Simulation summary

According to PET-OMat-S (machine-learned potential), a neutral iron antisite on the platinum site in Fe₃Co₄Pt (space group I4/mmm, no. 139) (relative to the pure elements, supercell of 32 atoms) has an E_f of 0.00 eV.

According to MACE-MPA-0 (machine-learned potential), a neutral Se-on-Pb antisite in MgPb2S2Se (space group P-3m1) (24-atom cell, from the pure elements) has an E_f of 1.98 eV.